Computed values

## BiRhS [P2$_{1}$3]
DFT (r2SCAN) results
magnetic moment per atom: 0.00 μB/atom

## Sc$_{2}$AsTe [P6$_{3}$/mmc]
DFT (r2SCAN) results
magnetic moment per atom: 0.00 μB/atom

## kotoite-type Mn$_{3}$(BO$_{3}$)$_{2}$
r2SCAN+U results
Λ$_{50}$ (r2SCAN+U phonon BTE, 300 K): 19.9 nm
relative weight of four-phonon processes in the scattering of heat-conducting phonons at room temperature (r2SCAN+U Boltzmann transport): 6.1 %

## GaCrSe3 [Pnma], (103) surface
r2SCAN+rVV10 results
E$_{surf}$: 0.57 J/m2

## (10-11) DyAl$_{2}$Ge$_{2}$ surface [P-3m1]
DFT (r2SCAN) results
electron work function: 3.48 eV

## ScBr2Cl [C2/m]
HSE06+D3 results
theoretical smallest direct band-gap energy E$_{g}$,dir: 4.08 eV
mass density: 3.53 g/cm^3
energy relative to the most stable decomposition products: 7 meV per atom

## MnPt$_{7}$ [Fm-3m]
r2SCAN, quasi-harmonic to first order results
r2SCAN-calculated average linear thermal expansivity at room temperature: 9.6 ppm/°C
linear thermal expansivity α averaged from 300 K to 1000 K using the r2SCAN meta-GGA: 10.0 ppm/°C
r2SCAN Grüneisen parameter γ at room temperature: 2.58
thermal pressure coefficient αK_T at room temperature calculated with r²SCAN: 7.02 MPa/K

## Ba$_{8}$Nb$_{7}$O$_{24}$ [P3m1]
DFT (r2SCAN) results
spin polarization of the current (negative for minority spin): 29 %
minimum directional plasma frequency: 0.04 eV
maximum plasma frequency over all directions: 1.23 eV
ρ × λ: 110.1 10⁻¹⁶ Ω m²
ρλ figure of merit along the optimum axis: 73.5 10⁻¹⁶ Ω m²
r.m.s. velocity on the Fermi surface: 2.07 10⁵ m/s

## LaPd$_{3}$S$_{4}$ [Pm-3n]
DFT (r2SCAN) results
compression modulus: 108 GPa

## BiS$_{2}$ [C2/m], temperature: 300, mass of: S, mass: 79.0
Boltzmann equation in r2SCAN+D4, with S's mass set to 79 results
wave-like tunneling fraction of the lattice thermal conductivity at room temperature from the Boltzmann transport equation in r2SCAN with the mass of one element altered: 12.58 %
4-phonon to total scattering rate ratio τ$_{4ph}$⁻¹/τ$_{tot}$⁻¹ for heat-carrying modes with one element's mass rescaled (phonon BTE, r2SCAN, 300 K): 12.2 %
mean free path Λ$_{50}$ at which the normalized cumulative κ$_{lat}$ reaches 0.5 (r²SCAN BTE, one element's mass modified, T = 300 K): 17.1 nm
BTE-calculated LTC along the a axis at room temperature using r2SCAN with one element assigned a different mass: 1.31 W m⁻¹ K⁻¹
r2SCAN lattice thermal conductivity κ$_{lat}$ in the b direction at room temperature from the Boltzmann transport equation with one element's mass altered: 2.00 W m⁻¹ K⁻¹
κ$_{ph}$ ∥ c (300 K, phonon BTE, DFT-r2SCAN, modified mass for one element): 0.85 W m⁻¹ K⁻¹

## AgCd$_{2}$GaS$_{4}$ [Pmn2$_{1}$]
Boltzmann equation in r2SCAN results
ratio of maximum to minimum directional lattice thermal conductivity at room temperature from the Boltzmann transport equation with the r2SCAN functional: 1.11
κ$_{lat}$ along the lowest-conductivity axis (T = 300 K, BTE, r²SCAN): 1.85 W m⁻¹ K⁻¹
mean relative phonon linewidth at room temperature (r2SCAN): 2.2 %
orientation-averaged phonon thermal conductivity at room temperature from r²SCAN Boltzmann transport calculations: 1.98 W m⁻¹ K⁻¹

## (1 1 2) Sc$_{2}$CoAl$_{8}$ surface [P4/mmm], no spin
DFT (r2SCAN) results
electron work function: 4.21 eV